Calculated properties

tetradymite Bi2Te2S by perturbation theory (r2SCAN) -> ε_inf specified in the AMSET settings 17.1
AuScS2 in R-3m by perturbation theory (r2SCAN) -> ε_inf specified in the AMSET settings 7.2
hexagonal perovskite BaNiO3 by perturbation theory (r2SCAN+U) -> ε_inf specified in the AMSET settings 5.5
ScNbNi2Ge2 in R3m by perturbation theory (r2SCAN) -> ε_inf specified in the AMSET settings 19.6
wurtzite MgTe in P6_3mc by perturbation theory (r2SCAN) -> ε_inf specified in the AMSET settings 5.0
Ba3TaSb3O in Pnma by perturbation theory (r2SCAN) -> ε_inf specified in the AMSET settings 8.0
wurtzite-stannite Cu2HgGeS4 in Pmn21, temperature: 300, bands: hse06, carriers: holes, doping: 19 by perturbation theory (r2SCAN) -> ε_inf specified in the AMSET settings 9.8
rhombohedral Bi2Te3 in R-3m, temperature: 300, bands: hse06, carriers: holes, doping: 19 by perturbation theory (r2SCAN) -> ε_inf specified in the AMSET settings 22.9
YBiSe3 in R3m by perturbation theory (r2SCAN) -> ε_inf specified in the AMSET settings 9.6
AgInS2 in P-4m2 by perturbation theory (r2SCAN) -> ε_inf specified in the AMSET settings 6.7
perovskite LaZrO2N by perturbation theory (r2SCAN) -> ε_inf specified in the AMSET settings 6.3
Cu4GeO4 in P42/n by perturbation theory (r2SCAN) -> ε_inf specified in the AMSET settings 6.5